compound & space group & case & method & result \\
\hline
Fe$_{2}$PtNi$_{5}$ & Cmmm & +0.5% biaxial strain parallel to (001) & DFT-PBEsol & N(E) within ~0.2 eV of E$_{F}$ 0.794 states/eV per atom; spin polarization near the Fermi level -59.59 %; maximum spin magnetic moment on a single atom 2.906 μ_B; strain energy per atom 0.434 meV per atom; direction-averaged in-plane stress σ$_{ip}$ (positive for tension) 1.303 GPa \\
Mo$_{2}$IrAg$_{2}$Pt$_{3}$ & Pmm2 & [001] axis strained uniaxially by -1% & hybrid DFT (HSE06) & N(E) within ~0.2 eV of E$_{F}$ 0.682 states/eV per atom; strain energy per atom 1.237 meV per atom; uniaxial normal stress (compression negative) -2.548 GPa \\